Computed values

| Crystal | Case | Functional | Remark | Result |
|---|---|---|---|---|
| an O vacancy near the interface of HfO2/SiO2 on Si(001) | 2.1 Å into the amorphous SiO2 from interface 3, the second interface of SiO2 with HfO2, total charge 0, reaction: Si-Si + H2 → Si-H + H-Si | HSE | one path at one site in one model; may include a change elsewhere in the stack; not checked against measurements | energy of the initial state relative to the neutral site alone and H2 in the gas -0.43 eV; energy of the transition state relative to the neutral site alone and H2 in the gas 1.48 eV; energy of the final state relative to the neutral site alone and H2 in the gas -2.01 eV |
| an O vacancy near the interface of monoclinic HfO2(001) on amorphous SiO2 | 1.5 Å into the monoclinic HfO2 from interface 1, total charge 0, reaction: the O vacancy + H2 → 2 H on its cations | r2SCAN+rVV10 | one path at one site in one model; the H2 is bound to the site; the start was held apart, and is no minimum; not checked against measurements | energy of the initial state relative to the neutral site alone and H2 in the gas -0.27 eV |
| regular Si-N bond near the interface of nitrided SiO2 on 4H-SiC(11-20) | 0.8 Å into the 4H-SiC from interface 1, total charge 0, reaction: Si-N + H2 → Si-H + H-N | RPBE | one path at one site in one model; not checked against measurements | energy of the initial state relative to the neutral site alone and H2 in the gas 0.56 eV; energy of the transition state relative to the neutral site alone and H2 in the gas 2.64 eV; energy of the final state relative to the neutral site alone and H2 in the gas 1.87 eV |
| single oxygen vacancy near the interface between (100)-oriented orthorhombic Hf0.5Zr0.5O2 and the amorphous SiO2 beneath it | 1.8 Å into the orthorhombic Hf0.5Zr0.5O2 from interface 1, total charge 0, reaction: the O vacancy + H2 → 2 H on its cations | RPBE | one path at one site in one model; not checked against measurements | energy of the initial state relative to the neutral site alone and H2 in the gas 0.30 eV; energy of the transition state relative to the neutral site alone and H2 in the gas 0.86 eV; energy of the final state relative to the neutral site alone and H2 in the gas -0.54 eV |
| O vacancy close to the interface of a HfO2/SiO2 gate stack on Si0.75Ge0.25(001) biaxially strained to match Si | 1.2 Å into the amorphous SiO2 from interface 1, the upper (001) face of Si0.75Ge0.25 against SiO2, total charge 0, reaction: Si-Si + H2 → Si-H + H-Si | r²SCAN | one path at one site in one model; not checked against measurements | energy of the initial state relative to the neutral site alone and H2 in the gas -0.26 eV; energy of the transition state relative to the neutral site alone and H2 in the gas 1.82 eV; energy of the final state relative to the neutral site alone and H2 in the gas -1.35 eV |
| O vacancy near the amorphous SiO2/amorphous InGaZnO4 interface | 3.1 Å into the amorphous InGaZnO4 from interface 2, total charge 0, reaction: the O vacancy + H2 → 2 H on its cations | HISS | one path at one site in one model; an end point may not be fully relaxed; the path dips below its start; the reactants have a lower arrangement; not checked against measurements | energy of the initial state relative to the neutral site alone and H2 in the gas 1.27 eV |
| O vacancy near the amorphous Al2O3/amorphous InGaZnO4 interface | 5.1 Å into the amorphous Al2O3 from interface 2, total charge 0, reaction: the O vacancy + H2 → 2 H on its cations | RPBE | one path at one site in one model; not checked against measurements | energy of the initial state relative to the neutral site alone and H2 in the gas 1.25 eV; energy of the transition state relative to the neutral site alone and H2 in the gas 1.90 eV; energy of the final state relative to the neutral site alone and H2 in the gas 0.37 eV |
| a regular As-As bond near the interface of Al2O3 on As-terminated GaAs(001) | 1.0 Å into the GaAs from interface 1, the upper As-terminated (001) face of GaAs against Al2O3, total charge 0, reaction: As-As + H2 → As-H + H-As | RPBE | one path at one site in one model; not checked against measurements | energy of the initial state relative to the neutral site alone and H2 in the gas 0.45 eV; energy of the transition state relative to the neutral site alone and H2 in the gas 1.78 eV; energy of the final state relative to the neutral site alone and H2 in the gas 0.99 eV |
| a regular Si-Si bond near the interface of nitrided SiO2 on Si(001) | 1.2 Å into the Si from interface 1, total charge 0, reaction: Si-Si + H2 → Si-H + H-Si | HISS | one path at one site in one model; not checked against measurements | energy of the initial state relative to the neutral site alone and H2 in the gas 0.08 eV; energy of the transition state relative to the neutral site alone and H2 in the gas 2.46 eV; energy of the final state relative to the neutral site alone and H2 in the gas 0.98 eV |
| oxygen vacancy near the Si4O5N2/Si(001) interface | 0.3 Å into the amorphous Si4O5N2 from interface 1, total charge 0, reaction: Si-Si + H2 → Si-H + H-Si | HISS | one path at one site in one model; not checked against measurements | energy of the initial state relative to the neutral site alone and H2 in the gas 0.55 eV; energy of the transition state relative to the neutral site alone and H2 in the gas 2.05 eV; energy of the final state relative to the neutral site alone and H2 in the gas -0.49 eV |
| O vacancy near the SiO2/Si0.75Ge0.25(001) interface, with Si0.75Ge0.25 strained to Si | 0.1 Å into the amorphous SiO2 from interface 1, total charge 0, reaction: Si-Si + H2 → Si-H + H-Si | HISS | one path at one site in one model; not checked against measurements | energy of the initial state relative to the neutral site alone and H2 in the gas 0.27 eV; energy of the transition state relative to the neutral site alone and H2 in the gas 2.57 eV; energy of the final state relative to the neutral site alone and H2 in the gas -0.49 eV |
| regular Hf–O bond near the interface between amorphous InGaZn4O7 and amorphous HfO2 on top of it | 1.7 Å into the amorphous HfO2 from interface 2, total charge 0, reaction: Hf-O + H2 → Hf-H + H-O | r²SCAN | one path at one site in one model; not checked against measurements | energy of the initial state relative to the neutral site alone and H2 in the gas 1.99 eV; energy of the transition state relative to the neutral site alone and H2 in the gas 2.29 eV; energy of the final state relative to the neutral site alone and H2 in the gas 1.72 eV |